DFT results

PET-OMAD-S (machine-learned potential) predicts that KAg3Se2 (potassium silver selenide) (space group C2/m, No. 12) has an E_f of -0.40 eV per atom.
SevenNet-l3i5 (machine-learned potential) predicts that Co3Ni3Sn4Te2S2 (space group Cm, No. 8) (remark: doubtful: it relaxed to a cell whose proportions differ from the given one's by over 8%) has an E_f of -0.26 eV per atom.
r2SCAN+D3(BJ)-ATM+SOC gives Au2Cu2InSn3 (space group P3m1) (remark: doubtful: it includes the strain energy of another functional's geometry) an E_f of -0.13 eV per atom.
r2SCAN meta-GGA gives MgSnO2 (magnesium tin oxide) (space group P2_1/m, No. 11) (remark: doubtful: it includes the strain energy of another functional's geometry) an E_f of -2.03 eV per atom.
DFT (PBEsol) gives La2SbBi (space group R-3m, No. 166) an E_f of -1.16 eV per atom.
WC predicts that K2AgAuO4 (potassium silver gold oxide) (space group P-1, No. 2) (remark: doubtful: it includes the strain energy of another functional's geometry) has an E_f of -0.69 eV per atom.
PET-OMAD-S (machine-learned potential) predicts that ScInN2 (space group Pmmn) has an E_f of -0.94 eV per atom.
DFT (PBEsol) predicts that Sn2Ge3S2Te3 (space group Cm, No. 8) has an E_f of -0.24 eV per atom.
PET-OMat-S (machine-learned potential) predicts that HfZrV2Te8 (hafnium zirconium vanadium telluride) (space group P2/m, No. 10) (remark: doubtful: it includes the strain energy of another functional's geometry) has an E_f of -0.54 eV per atom.
PBE+D3(BJ) gives HgZn7Se8 (mercury zinc selenide) (space group Pm, No. 6) (remark: doubtful: it includes the strain energy of another functional's geometry) an E_f of -0.58 eV per atom.
DFT (PBEsol) gives RhCo4 (space group I4/m) an E_f of 0.06 eV per atom.
PBE+D2 predicts that Li3NbS4 (lithium niobium sulfide) (space group P-43m, No. 215) has an E_f of -1.21 eV per atom.
r2SCAN meta-GGA gives intermetallic AuCu3Sn4 (space group C2/m, No. 12) (remark: doubtful: it includes the strain energy of another functional's geometry) an E_f of -0.03 eV per atom.
PBE+D3(BJ) predicts that CuGaI3Br (space group Cm, No. 8) has an E_f of -0.58 eV per atom.
PET-OMat-S (machine-learned potential) predicts that Ga3PAsSb (space group P3m1, No. 156) has an E_f of -0.24 eV per atom.
DFT (PBEsol) gives HfZr4O10 (hafnium zirconium oxide) (space group I4/m, No. 87) an E_f of -3.52 eV per atom.
PBE+D3(BJ) predicts that cristobalite-type GeO2 (space group P4_12_12, No. 92) (remark: doubtful: it includes the strain energy of another functional's geometry) has an E_f of -1.62 eV per atom. Measurements on GeO2 (hexagonal, P3121) find a formation enthalpy of -551 kJ/mol, or -1.904 eV/atom (298 K).
DFT-LDA gives Pd2SnGe (palladium tin germanide) (space group Pmn2_1, No. 31) an E_f of -0.54 eV per atom.
DFT (PBEsol) gives K2Na4MnCl8 (potassium sodium manganese chloride) (space group I4/mmm, No. 139) an E_f of -1.71 eV per atom.
DFT (PBE) predicts that Ti2SeS (space group Imm2, No. 44) has an E_f of -1.29 eV per atom.
DFT (PBEsol) gives intermetallic LaY2 (space group P-6m2, No. 187) an E_f of 0.03 eV per atom.
DFT (PBE) gives HfTiSSe3 (space group Pm) (remark: doubtful: it includes the strain energy of another functional's geometry) an E_f of -1.28 eV per atom.
DFT (PBEsol) gives pyrite-type PtBi2 an E_f of -0.26 eV per atom.
WC predicts that Ba2TiVO6 (barium titanium vanadium oxide) (space group P4/mmm, No. 123) has an E_f of -3.17 eV per atom.
MACE-MPA-0 (machine-learned potential) gives Co2NiSi6 (cobalt nickel silicide) (space group Immm, No. 71) an E_f of -0.47 eV per atom.
DFT (PBE) gives LaLu3Zr4O14 (lanthanum lutetium zirconium oxide) (space group R-3m, No. 166) (remark: doubtful: it includes the strain energy of another functional's geometry) an E_f of -3.44 eV per atom.
r2SCAN meta-GGA predicts that GeS2 (space group Fdd2) (remark: doubtful: it includes the strain energy of another functional's geometry) has an E_f of -0.42 eV per atom. Experiment gives GeS2 (phase not stated) a formation enthalpy of -125.4 kJ/mol, or -0.4332 eV/atom (298 K).
RPBE predicts that FeB-type TiSi (space group Pnma) (remark: doubtful: it includes the strain energy of another functional's geometry) has an E_f of -0.71 eV per atom. When it is measured, the formation enthalpy is -39.2 kcal/mol (orthorhombic).
DFT (PBEsol) gives YGaO3 (yttrium gallium oxide) (space group R3c, No. 161) (remark: doubtful: it includes the strain energy of another functional's geometry) an E_f of -2.79 eV per atom.
rev-vdW-DF2 gives WSTe (space group P-3m1, No. 164) an E_f of -0.41 eV per atom.
DFT (PBE) gives intermetallic CoAu3 (space group Pm-3m, No. 221) (remark: not the ground state) an E_f of 0.22 eV per atom.
PET-MAD-S 1.6 (machine-learned potential) gives ZnTe (space group F-43m) an E_f of -0.59 eV per atom. Measurements on it find a formation enthalpy of -120.5 kJ/mol (zincblende, 298 K).